Pt(001) on KTaO3(110) (cubic perovskite structure) / r2SCAN+rVV10 (remark: this method failed a lab check: a work of adhesion's change between two substrates) / work of separation (WoS): 1.12 J/m² / work of adhesion W_ad (at most 2γ_metal): 1.12 J/m² / θ_c: 124 degrees